When (0001)-oriented wurtzite-type GaN between Ti(0001) electrodes at zero bias (8 cation planes thick, hcp Ti strained to fit the film, single domain, at the interface that the polarization points toward) is calculated with r²SCAN+rVV10 (remark: not checked against measurements; an electrode reconstructed; an interface reacted; the film reconstructed here), the areal density of contacts from the film's N to the electrode's Ti is 42.4 per nm², the shortest length of contacts from the film's N to the electrode's Ti is 1.89 Å, the mean length of contacts from the film's N to the electrode's Ti is 2.08 Å, the areal density of contacts from the film's Ga to the electrode's Ti is 44.0 per nm², the shortest length of contacts from the film's Ga to the electrode's Ti is 2.41 Å and the mean length of contacts from the film's Ga to the electrode's Ti is 2.85 Å. When a shorted capacitor of wurtzite Al0.67Sc0.33N (0001) between TiN(001) electrodes (8 cation planes thick, ordered alloy with zigzag chains of the rarer cation, rock-salt TiN strained to fit the film, abrupt single-domain model, at the interface that the polarization points away from) is calculated with r²SCAN+rVV10 (remark: not checked against measurements; the electrode is strained by up to 5.6%), the areal density of contacts from the film's N to the electrode's Ti is 9.6 per nm², the shortest length of contacts from the film's N to the electrode's Ti is 1.98 Å, the mean length of contacts from the film's N to the electrode's Ti is 2.18 Å, the areal density of contacts from the film's Sc to the electrode's N is 3.6 per nm², the shortest length of contacts from the film's Sc to the electrode's N is 2.62 Å and the mean length of contacts from the film's Sc to the electrode's N is 2.71 Å.